Relaxed structures from a DFT study of the Si vacancy at the C core of the 90° Shockley partial in SiC (F-43m)

They can include metastable forms and reference structures, such as a clean host or a free molecule. Learned potentials proposed many of the starting structures, and made any amorphous part.

The defect in the dipole's cell (C288Si287, charge -1, net moment 1 μB), relaxed in r2SCAN:
575
Lattice="15.0888 -15.1411 0.0158 16.9147 15.1411 -0.0209 0 0 12.3218" pbc="T T T"
C 15.708 -12.926 0.017
Si 17.456 -12.287 0.016
C 12.055 -10.416 0.012
C 17.394 -10.4 0.01
Si 13.834 -9.78 0.012
C 8.445 -7.901 0.012
C 13.822 -7.883 0.007
Si 15.607 -7.255 0.006
C 15.643 -5.364 0.004
C 20.912 -5.393 0.005
Si 22.68 -4.787 0.023
Si 6.6 -4.704 0.011
C 22.696 -2.935 0.023
C 27.786 -2.851 0.032
C 6.522 -2.81 0.008
Si 2.866 -2.199 0.016
Si 14.035 -2.195 0.001
Si 29.51 -2.205 0.015
C 2.609 -0.311 0.038
C 14.298 -0.311 0.001
Si 0.798 0.321 0.013
Si 27.373 0.291 0.024
Si 6.049 0.358 0.021
C 27.266 2.183 0.01
Si 23.587 2.622 0
Si 29.037 2.824 0.001
Si 12.825 2.906 -0.002
C 18.157 4.73 -0.006
C 12.866 4.772 0.004
Si 19.958 5.342 -0.007
Si 25.359 5.299 -0.003
Si 14.628 5.387 0
C 9.336 7.249 -0.005
C 19.968 7.244 -0.003
C 14.63 7.266 0.006
Si 11.095 7.875 0.019
Si 16.396 7.894 0
Si 21.761 7.868 0
C 11.063 9.74 0.046
C 16.355 9.781 0.002
C 21.732 9.776 -0.005
Si 12.795 10.406 0.016
Si 18.12 10.409 -0.004
C 18.021 12.298 -0.007
Si 10.916 0.504 0.137
Si 24.395 -2.189 0.2
Si 8.814 0.506 1.166
C 9.408 -2.735 1.449
C 20.031 -10.369 1.532
Si 16.505 -9.773 1.549
C 11.131 -7.889 1.547
C 16.489 -7.886 1.546
C 21.774 -7.883 1.537
Si 12.929 -7.255 1.548
Si 18.259 -7.253 1.544
Si 23.544 -7.285 1.549
C 12.965 -5.352 1.547
C 18.285 -5.373 1.543
C 7.549 -5.309 1.546
Si 20.06 -4.758 1.544
Si 9.365 -4.667 1.508
Si 14.771 -4.728 1.545
C 20.133 -2.879 1.541
C 14.879 -2.835 1.546
Si 21.906 -2.281 1.55
Si 11.338 -2.151 1.526
Si 16.7 -2.203 1.536
C 22.23 -0.41 1.474
C 16.946 -0.317 1.523
Si 18.784 0.304 1.493
Si 30.141 0.313 1.524
C 3.26 2.226 1.538
C 13.649 2.225 1.538
C 18.972 2.194 1.517
C 8.45 2.32 1.466
Si 26.288 2.702 1.549
Si 20.816 2.783 1.511
Si 4.982 2.902 1.519
Si 15.429 2.854 1.536
Si 10.201 2.952 1.524
C 15.495 4.742 1.538
C 20.856 4.691 1.525
C 26.252 4.654 1.54
C 10.219 4.801 1.537
Si 22.676 5.273 1.537
Si 6.697 5.403 1.508
Si 11.987 5.393 1.542
Si 17.277 5.369 1.534
C 22.676 7.218 1.533
C 17.288 7.261 1.539
Si 13.738 7.893 1.545
Si 19.071 7.886 1.535
C 13.698 9.772 1.549
C 19.037 9.783 1.537
Si 15.448 10.41 1.54
Si 20.818 10.421 1.534
C 15.351 12.294 1.532
Si 17.092 12.934 1.529
C 16.87 14.824 1.52
C 13.051 -12.931 1.555
Si 14.811 -12.298 1.557
C 14.739 -10.406 1.552
Si 11.134 -9.81 1.554
Si 7.548 -7.249 1.553
C 23.535 -5.441 1.557
Si 25.274 -4.793 1.612
C 3.821 -2.82 1.558
Si 26.916 -2.227 1.606
Si 5.606 -2.15 1.57
C 26.631 -0.395 1.574
C 5.333 -0.261 1.616
C 11.758 -0.297 1.588
Si 3.475 0.34 1.569
Si 13.504 0.332 1.556
C 24.447 1.973 1.562
C 11.982 7.257 1.553
C 25.23 -2.945 1.697
Si 24.192 -0.019 1.689
C 9.092 -0.277 2.894
Si 8.599 -2.106 3.022
C 19.576 -0.339 3.046
Si 21.406 0.252 2.979
Si 27.498 0.276 3.039
Si 7.578 2.947 3.016
C 7.58 4.801 3.042
C 15.715 -12.927 3.096
Si 17.463 -12.289 3.097
C 12.061 -10.414 3.093
C 17.395 -10.404 3.089
Si 13.839 -9.779 3.091
Si 19.149 -9.763 3.082
C 8.444 -7.896 3.092
C 13.826 -7.884 3.087
C 19.13 -7.891 3.083
Si 15.608 -7.254 3.086
Si 20.893 -7.276 3.079
Si 10.236 -7.237 3.083
C 15.644 -5.365 3.084
C 20.898 -5.422 3.084
C 10.256 -5.305 3.071
Si 22.665 -4.849 3.091
Si 12.08 -4.704 3.086
Si 17.43 -4.734 3.082
Si 6.651 -4.647 3.091
C 22.67 -3.032 3.088
C 27.838 -2.887 3.117
C 12.164 -2.804 3.095
C 17.533 -2.847 3.079
C 6.643 -2.675 3.093
Si 2.86 -2.202 3.092
Si 14.026 -2.188 3.089
Si 19.327 -2.223 3.074
C 2.618 -0.31 3.091
C 14.3 -0.304 3.109
C 29.345 -0.324 3.075
Si 0.812 0.32 3.079
Si 10.866 0.349 3.091
Si 16.112 0.326 3.08
C 21.68 2.137 3.067
C 11.016 2.241 3.059
C 16.289 2.215 3.072
C 27.273 2.176 3.084
C 5.823 2.349 3.071
Si 23.568 2.653 3.111
Si 18.096 2.838 3.061
Si 29.044 2.828 3.074
Si 12.791 2.862 3.073
C 23.568 4.62 3.09
C 12.844 4.744 3.08
C 18.163 4.734 3.069
Si 19.965 5.346 3.066
Si 25.359 5.308 3.077
Si 9.342 5.405 3.072
Si 14.617 5.373 3.078
C 9.335 7.256 3.081
C 14.622 7.256 3.083
C 19.978 7.255 3.072
Si 11.1 7.866 3.097
Si 16.391 7.888 3.079
Si 21.777 7.883 3.071
C 11.079 9.719 3.12
C 16.351 9.776 3.08
C 21.762 9.815 3.071
Si 12.814 10.383 3.098
Si 18.117 10.407 3.076
C 18.017 12.296 3.071
Si 14.459 12.929 3.078
Si 6.011 0.497 3.219
Si 24.357 -2.363 3.278
C 23.885 -0.566 3.724
Si 8.105 0.509 4.252
C 22.339 -0.512 4.386
C 13.052 -12.931 4.64
Si 14.814 -12.298 4.638
C 14.74 -10.406 4.633
C 20.03 -10.366 4.632
Si 11.153 -9.781 4.63
Si 16.506 -9.773 4.63
C 11.142 -7.872 4.624
C 16.49 -7.886 4.627
C 21.776 -7.882 4.621
Si 18.259 -7.254 4.622
Si 23.545 -7.281 4.638
Si 7.546 -7.242 4.63
Si 12.936 -7.247 4.626
C 18.286 -5.376 4.623
C 23.542 -5.431 4.645
C 7.548 -5.307 4.631
C 12.971 -5.35 4.622
Si 20.06 -4.766 4.62
Si 9.363 -4.666 4.622
Si 14.775 -4.727 4.623
C 20.136 -2.895 4.616
C 3.802 -2.839 4.627
C 14.885 -2.838 4.623
C 9.401 -2.736 4.62
Si 21.912 -2.33 4.602
Si 26.965 -2.266 4.65
Si 5.57 -2.151 4.631
Si 16.7 -2.202 4.618
C 26.776 -0.378 4.591
C 16.948 -0.316 4.614
Si 13.441 0.345 4.645
Si 18.761 0.311 4.586
Si 30.185 0.314 4.609
C 3.254 2.226 4.628
C 13.637 2.228 4.618
C 18.959 2.202 4.602
C 8.439 2.32 4.551
Si 20.793 2.804 4.591
Si 26.354 2.802 4.63
Si 4.978 2.907 4.623
Si 10.194 2.905 4.598
Si 15.426 2.852 4.612
C 15.492 4.742 4.618
C 20.848 4.707 4.608
C 26.285 4.709 4.62
C 10.214 4.771 4.608
Si 22.662 5.307 4.614
Si 6.698 5.4 4.594
Si 11.981 5.381 4.624
Si 17.277 5.366 4.612
C 11.98 7.247 4.636
C 22.671 7.236 4.613
C 17.286 7.258 4.618
Si 13.741 7.88 4.628
Si 19.069 7.881 4.614
C 13.707 9.753 4.633
C 19.032 9.777 4.615
Si 15.454 10.402 4.624
Si 20.813 10.412 4.612
C 15.367 12.288 4.621
Si 17.107 12.932 4.616
C 16.91 14.825 4.611
Si 25.301 -4.826 4.686
C 25.288 -2.986 4.747
Si 11.295 -2.152 4.651
C 5.159 -0.287 4.686
C 11.577 -0.266 4.694
Si 3.412 0.331 4.654
C 24.576 2.116 4.698
Si 25.017 0.237 4.92
C 7.823 -0.286 5.964
Si 21.528 0.251 6.02
Si 19.341 -2.22 6.145
Si 8.317 -2.14 6.095
C 19.642 -0.339 6.091
Si 16.103 0.326 6.147
Si 27.572 0.268 6.118
C 21.7 2.151 6.112
C 5.874 2.254 6.148
Si 18.089 2.84 6.143
Si 7.588 2.934 6.104
C 7.578 4.79 6.129
Si 19.958 5.346 6.15
Si 9.343 5.391 6.148
C 15.714 -12.926 6.183
Si 17.46 -12.286 6.179
C 12.06 -10.411 6.174
C 17.397 -10.398 6.171
Si 13.84 -9.776 6.173
Si 19.149 -9.743 6.164
C 8.445 -7.883 6.173
C 13.825 -7.88 6.168
C 19.137 -7.87 6.164
Si 15.609 -7.252 6.167
Si 20.906 -7.253 6.161
Si 10.242 -7.241 6.163
C 15.645 -5.361 6.166
C 20.926 -5.382 6.164
C 10.271 -5.327 6.151
Si 22.699 -4.784 6.18
Si 6.599 -4.702 6.171
Si 12.09 -4.713 6.162
Si 17.433 -4.732 6.162
C 22.754 -2.903 6.177
C 27.843 -2.909 6.191
C 6.522 -2.809 6.169
C 12.194 -2.821 6.161
C 17.539 -2.843 6.158
Si 2.87 -2.201 6.181
Si 14.035 -2.194 6.162
C 2.617 -0.312 6.208
C 14.299 -0.309 6.162
C 29.368 -0.333 6.158
Si 0.813 0.321 6.188
Si 6.047 0.358 6.182
C 16.282 2.215 6.153
C 27.278 2.164 6.17
C 11.072 2.35 6.153
Si 23.557 2.746 6.175
Si 29.05 2.832 6.163
Si 12.825 2.906 6.159
C 18.157 4.732 6.153
C 23.558 4.672 6.163
C 12.865 4.774 6.165
Si 25.357 5.328 6.155
Si 14.628 5.387 6.162
C 9.337 7.244 6.16
C 19.968 7.246 6.156
C 14.629 7.266 6.17
Si 11.1 7.859 6.183
Si 16.396 7.892 6.163
Si 21.76 7.871 6.156
C 11.078 9.717 6.215
C 16.355 9.779 6.167
C 21.731 9.777 6.154
Si 12.82 10.366 6.178
Si 18.121 10.407 6.16
C 18.024 12.296 6.161
Si 14.466 12.914 6.164
Si 24.524 -2.323 6.324
Si 10.916 0.504 6.298
C 25.06 -0.503 6.741
Si 8.814 0.505 7.327
C 26.574 -0.481 7.503
C 9.408 -2.733 7.611
C 22.175 -0.384 7.627
C 8.45 2.319 7.628
C 13.058 -12.932 7.719
Si 14.817 -12.296 7.72
C 14.741 -10.405 7.713
C 20.032 -10.367 7.693
Si 11.134 -9.802 7.712
Si 16.507 -9.771 7.711
C 11.132 -7.884 7.707
C 16.492 -7.883 7.707
C 21.775 -7.88 7.699
Si 12.931 -7.252 7.709
Si 23.544 -7.285 7.712
Si 7.547 -7.239 7.716
Si 18.263 -7.249 7.705
C 18.292 -5.368 7.702
C 23.538 -5.438 7.721
C 7.549 -5.303 7.708
C 12.966 -5.35 7.708
Si 9.366 -4.663 7.669
Si 14.772 -4.727 7.706
Si 20.068 -4.75 7.702
C 20.151 -2.868 7.693
C 3.821 -2.82 7.723
C 14.88 -2.833 7.707
Si 21.927 -2.267 7.701
Si 26.954 -2.313 7.732
Si 16.7 -2.202 7.697
Si 5.606 -2.15 7.734
Si 11.338 -2.149 7.687
C 11.759 -0.296 7.749
C 16.945 -0.316 7.683
Si 3.478 0.34 7.737
Si 13.505 0.333 7.718
Si 18.778 0.309 7.652
Si 30.153 0.315 7.709
C 3.262 2.227 7.702
C 13.65 2.226 7.699
C 18.967 2.197 7.677
Si 26.276 2.732 7.7
Si 20.805 2.795 7.672
Si 4.983 2.903 7.682
Si 15.43 2.855 7.697
Si 10.201 2.951 7.686
C 15.495 4.743 7.701
C 20.852 4.701 7.688
C 26.249 4.67 7.692
C 10.219 4.799 7.7
Si 22.663 5.309 7.709
Si 6.697 5.404 7.67
Si 11.987 5.391 7.707
Si 17.278 5.368 7.696
C 22.672 7.238 7.702
C 11.983 7.254 7.724
C 17.288 7.26 7.702
Si 13.74 7.888 7.716
Si 19.072 7.885 7.698
C 13.699 9.767 7.729
C 19.037 9.783 7.701
Si 15.451 10.404 7.712
Si 20.819 10.421 7.697
C 15.355 12.289 7.712
Si 17.096 12.931 7.703
C 16.875 14.823 7.704
Si 25.285 -4.825 7.79
C 5.335 -0.261 7.781
C 24.394 2.111 7.756
C 25.258 -2.986 7.877
Si 23.922 0.248 7.971
C 9.093 -0.277 9.055
C 12.053 -10.42 9.25
Si 19.151 -9.758 9.244
C 13.824 -7.886 9.248
C 19.134 -7.885 9.244
Si 15.608 -7.255 9.247
Si 20.898 -7.265 9.241
Si 10.236 -7.236 9.244
C 15.645 -5.365 9.244
C 20.907 -5.405 9.243
C 10.256 -5.305 9.232
Si 12.08 -4.704 9.248
Si 17.432 -4.733 9.242
C 22.686 -2.984 9.242
C 17.536 -2.846 9.236
Si 14.026 -2.188 9.25
Si 19.331 -2.223 9.232
Si 8.6 -2.106 9.184
C 19.567 -0.337 9.212
C 29.228 -0.326 9.214
Si 16.113 0.326 9.243
Si 21.373 0.261 9.176
Si 27.333 0.286 9.164
C 11.016 2.241 9.221
C 16.29 2.215 9.234
C 21.667 2.15 9.231
C 27.255 2.176 9.212
C 5.824 2.35 9.233
Si 18.095 2.837 9.226
Si 29.036 2.822 9.225
Si 7.579 2.948 9.177
Si 12.791 2.861 9.236
C 12.845 4.743 9.245
C 18.163 4.733 9.233
C 7.58 4.803 9.204
Si 19.964 5.347 9.233
Si 25.357 5.314 9.241
Si 9.342 5.407 9.235
Si 14.617 5.372 9.243
C 9.334 7.259 9.244
C 19.979 7.256 9.237
Si 16.392 7.888 9.245
Si 21.776 7.889 9.241
C 16.351 9.776 9.249
C 21.763 9.817 9.237
Si 18.117 10.406 9.242
C 18.016 12.295 9.24
C 15.715 -12.925 9.261
Si 17.464 -12.287 9.26
C 17.397 -10.402 9.251
Si 13.835 -9.781 9.251
C 8.444 -7.893 9.253
Si 22.672 -4.82 9.252
Si 6.651 -4.646 9.255
C 27.805 -2.862 9.304
C 12.164 -2.804 9.257
C 6.644 -2.675 9.256
Si 2.859 -2.202 9.259
Si 29.522 -2.211 9.263
C 2.615 -0.31 9.26
C 14.301 -0.304 9.27
Si 0.808 0.322 9.253
Si 10.866 0.349 9.252
Si 23.547 2.721 9.293
C 23.558 4.655 9.271
C 14.623 7.256 9.252
Si 11.098 7.868 9.27
C 11.071 9.724 9.306
Si 12.802 10.39 9.278
Si 24.366 -2.295 9.421
Si 6.013 0.498 9.382
C 23.945 -0.397 9.85
Si 8.107 0.51 10.414
C 22.364 -0.474 10.565
C 24.977 0.374 10.613
C 26.454 -0.253 10.746
C 8.44 2.321 10.712
C 13.035 -12.931 10.793
Si 14.804 -12.301 10.797
C 14.735 -10.409 10.793
C 20.03 -10.364 10.793
Si 11.146 -9.795 10.791
Si 16.503 -9.774 10.791
C 11.137 -7.882 10.783
C 16.488 -7.887 10.787
C 21.775 -7.878 10.781
Si 12.933 -7.252 10.786
Si 18.259 -7.253 10.784
Si 23.542 -7.272 10.797
Si 7.546 -7.247 10.795
C 12.969 -5.354 10.783
C 18.287 -5.374 10.783
C 23.53 -5.42 10.806
C 7.549 -5.311 10.794
Si 20.062 -4.76 10.782
Si 9.363 -4.668 10.784
Si 14.774 -4.729 10.784
C 20.139 -2.885 10.772
C 3.804 -2.839 10.79
C 14.885 -2.84 10.783
C 9.401 -2.737 10.781
Si 21.918 -2.308 10.772
Si 5.571 -2.15 10.793
Si 11.295 -2.153 10.812
Si 16.702 -2.204 10.779
Si 26.862 -2.195 10.826
C 5.161 -0.286 10.848
C 16.948 -0.318 10.778
Si 3.415 0.332 10.815
Si 13.441 0.344 10.807
Si 18.761 0.308 10.761
Si 30.102 0.316 10.768
C 24.622 1.935 10.785
C 3.255 2.227 10.789
C 13.638 2.226 10.78
C 18.958 2.199 10.768
Si 20.792 2.8 10.766
Si 26.349 2.766 10.782
Si 4.978 2.908 10.784
Si 10.195 2.906 10.759
Si 15.427 2.85 10.774
C 15.493 4.74 10.78
C 20.848 4.704 10.776
C 26.273 4.683 10.775
C 10.215 4.773 10.769
Si 22.662 5.304 10.795
Si 6.698 5.403 10.755
Si 11.981 5.383 10.787
Si 17.277 5.365 10.775
C 11.98 7.249 10.802
C 22.67 7.235 10.785
C 17.288 7.256 10.781
Si 13.737 7.889 10.794
Si 19.07 7.881 10.778
C 13.697 9.768 10.805
C 19.034 9.776 10.778
Si 15.446 10.41 10.789
Si 20.813 10.412 10.776
C 15.345 12.299 10.785
Si 17.089 12.936 10.778
C 16.86 14.827 10.765
Si 25.269 -4.779 10.862
C 25.208 -2.917 10.933
C 11.577 -0.267 10.855
C 7.825 -0.286 12.125
Si 21.558 0.235 12.211
Si 19.146 -9.745 12.325
C 19.132 -7.875 12.325
Si 10.24 -7.25 12.325
Si 20.9 -7.258 12.322
C 10.27 -5.334 12.312
Si 12.088 -4.717 12.323
Si 17.432 -4.734 12.323
C 12.194 -2.823 12.321
C 17.538 -2.846 12.319
Si 19.342 -2.223 12.309
Si 8.317 -2.141 12.256
C 19.65 -0.346 12.259
C 29.256 -0.32 12.304
Si 16.103 0.324 12.31
C 21.706 2.128 12.276
C 16.283 2.213 12.315
C 5.875 2.254 12.308
C 11.073 2.35 12.314
Si 18.089 2.838 12.308
Si 7.588 2.935 12.264
C 23.578 4.603 12.31
C 7.579 4.791 12.289
Si 9.343 5.395 12.308
